When a shorted capacitor of polar (Pca21) Hf0.5Zr0.5O2 (001) between C-ended TaC(111) electrodes (8 cation planes thick, ordered alloy, rock-salt TaC strained to fit the film, single domain, polarization counted from cubic fluorite) is calculated with r2SCAN+rVV10 (remark: the same calculation in HSE06 missed its lab check; an electrode reconstructed; an interface reacted), the electron SBH at the interface on the tail side of the polarization vector is 2.20 eV, the electron injection barrier at the electrode to which the polarization points is 2.37 eV, the Schottky barrier for holes ΦBp (P away from the contact) is 2.47 eV and the φBp at the interface where P points from the film into the electrode is 2.29 eV. When adsorbed ClF3 on amorphous HfO2 at an OH coverage of 6.7 groups per nm² (coverage 0.84 per nm², intact) is calculated with r2SCAN+rVV10 (remark: one small patch, and a learned potential made the glass; at best metastable, as a reacted form is lower in r2SCAN+rVV10), the adsorbate net charge from Bader analysis is -0.41 e and the VL shift upon adsorption is 0.84 eV. We ran r²SCAN on (111) cleavage with H occupying interstitial sites on the fracture plane in cubic Al (aluminium) (Fm-3m) (14.52 H per nm² or 1 per primitive cell of the plane, neutral cell, cut between atomic planes 2.30 Å apart) (remark: the guests by themselves already part the crystal) and found that its cleavage stress σ at an opening of 0.25 Å (unrelaxed) is 14.3 GPa, its cleavage stress σ at an opening of 0.4 Å (unrelaxed) is 15.9 GPa, its cleavage stress σ at an opening of 0.45 Å (unrelaxed) is 15.8 GPa, its cleavage stress σ at an opening of 0.65 Å (unrelaxed) is 14.0 GPa, its cleavage stress σ at an opening of 0.9 Å (unrelaxed) is 10.5 GPa and its cleavage stress σ at an opening of 1.4 Å (unrelaxed) is 4.91 GPa. When interstitial Ni in Ni2Al3 (P-3m1) is calculated with RPBE + transition-state theory with r2SCAN vibrations (remark: the same calculation in r2SCAN missed its lab check on diffusion in compounds; a lower path may exist), the base-10 logarithm of the c-axis defect diffusivity in cm²/s at 300 °C is -38.4. We ran HSE on Li on Ti's site in rutile TiO2 (P42/mnm) (remark: this charge state isn't settled) and found that its nearest-neighbour Li–O distance, charge state +1 is 1.85 Å, its off-center displacement of Li (charge state +1) is 0.30 Å, its nearest-neighbour Li–O distance, charge state 0 is 1.84 Å, its off-center displacement of Li (charge state 0) is 0.39 Å, its nearest-neighbour Li–O distance, charge state -3 is 2.08 Å and its off-center displacement of Li (charge state -3) is 0.00 Å. We ran rev-vdW-DF2//r2SCAN+rVV10 on the reaction aniline → NHPh* + H* (by N-H scission, opening one of the surface's Si-N bonds) on amorphous Si3N4 with 4.3 NH2 and 4.3 NH per nm² (1.16 nm² cell) (remark: r2SCAN+rVV10 missed its lab check on barriers; its edge-sharing tetrahedra may be unusually reactive; one patch of a glass that a learned potential made; the slab has a lower form) and found that its ΔE‡ relative to the separated reactants is 0.71 eV. When bis(ethylcyclopentadienyl)ruthenium adsorbed on a full inhibitor layer of HCOOH (bound by HCOOH + OH* → CHO2* + H2O; 4.1 per nm²) on OH-terminated amorphous SiO2 (4.1 OH nm⁻²) (1.45 nm² cell) is calculated with transition-state theory on optB88-vdW//r2SCAN+rVV10 (remark: not checked against measurements; one patch of a glass that a learned potential made; the slab has a lower form; with estimated vibrations), the activation energy for molecular desorption from the Arrhenius equation at 250 °C is 0.94 eV, the common logarithm of k_des in s⁻¹ for the molecularly adsorbed species leaving intact at 150 °C is 7.0, the common logarithm of k_des in s⁻¹ for the molecularly adsorbed species leaving intact at 250 °C is 9.2 and the common logarithm of k_des in s⁻¹ for the molecularly adsorbed species leaving intact at 350 °C is 10.6. When the second intermediate in the aqueous cleavage of the B-O bond of B(OH)F-OSi(OH)3 (a cluster model of borosilicate glass) by water (3 further explicit waters, in pure water, associative path; at this point: adduct) is calculated with B3LYP-D4/C-PCM, the internuclear distance of the scissile B–O bond to the leaving group is 1.452 Å. We ran a mean-field microkinetic model on rev-vdW-DF2 (worse than guessing on published processes) on thermal ALD of MoSi2 on Si-terminated hexagonal MoSi2(10-11) from MoF5, then Si2H6 (doses: 10 Pa for 2 s then 100 Pa for 10 s, with 5 s purges) (remark: this model missed its lab check; some by-products' volatility is assumed; saturation is unsure, as dense layers rebuild the surface; self-limited growth; the outcome rests on a by-product's vapour pressure, which is very unsure) and found that its net growth per cycle of molybdenum at a deposition temperature of 100 °C is 1.8 atoms/nm² and its net growth per cycle of silicon at a deposition temperature of 100 °C is 3.2 atoms/nm². We ran HSE on LuNiB4 (Pbam) (r2SCAN structure, axes c < a < b) and found that its ρ₀λ product along a (constant mean free path approximation) is 19.6 ×10⁻¹⁶ Ω m², its resistivity–mean free path product for transport along b, constant-λ approximation is 33.2 ×10⁻¹⁶ Ω m², its ρλ along the c axis at constant λ is 11.3 ×10⁻¹⁶ Ω m² and its ρλ (constant λ, from direction-averaged σ) is 17.7 ×10⁻¹⁶ Ω m². When Al(N(CH3)2)2F* → Al(N(CH3)2)2* + F* on the Al/Co-terminated CoAl(110) surface is calculated with optB88-vdW//rev-vdW-DF2 (remark: this method puts whole depositions too far uphill), the reaction energy with each species adsorbed separately is 0.96 eV. We ran r²SCAN on a Zn atom (bonded to 4 O; 3.22 Å from the defect) at interstitial H (charge -1; as H on metal; nearest metals Zn at 1.6 Å, Zn at 1.8 Å, Zn at 2.6 Å, Ga at 2.9 Å and Zn at 3.2 Å) in amorphous Ga-Zn oxide (Ga:Zn = 1:5) (remark: such values missed their lab check; a learned potential made the glass; usually not the lowest form at this charge) and found that its zinc-67 quadrupolar coupling C_Q is -19.2 MHz and its electric field gradient asymmetry parameter is 0.83. We ran LDA on monoclinic (P21/c) ZrO2 with Y on 3.12% of the cation sites and F on 1.56% of the anion sites (stress-free, one quasi-random Zr31YO63F cell) (remark: not checked against measurements) and found that its mean optical dielectric constant is 5.23. When Sn on As's site in cubic BAs (F-43m) (charge -1, no free-carrier scattering, 1e20 defects/cm³) is calculated with r2SCAN + T-matrix and Boltzmann transport (remark: this method missed its lab check on dopants that give free carriers), the 200 K lattice thermal conductivity is 261 W/mK, the 400 K lattice thermal conductivity is 161 W/mK and the 600 K lattice thermal conductivity is 125 W/mK. We ran RPBE-D3//r2SCAN+rVV10 on AlMe2(OiPr) adsorbed on Si(100)-(2×1), with one F on each dimer atom (coverage 0.85 per nm², intact) (remark: not checked against measurements; counts from the monomer, though the vapour can be largely dimers; at best metastable, as a reacted form is lower in r2SCAN+rVV10) and found that its adsorption energy, defined as E(adsorbate/surface) − E(surface) − E(free adsorbate) is -0.78 eV. When an In atom (bonded to 3 C, and to O of the surface) of intact adsorbed InEt3 on bare amorphous InGaZnO4 (coverage 0.86 per nm²) is calculated with PBEsol ΔSCF on r2SCAN+rVV10 geometries (remark: not checked against measurements; one small patch, and a learned potential made the glass; at best metastable, as a reacted form is lower), the core-level In 3d5/2 binding-energy shift (relative to In bonded to 3 C in gaseous InEt3) is -0.65 eV.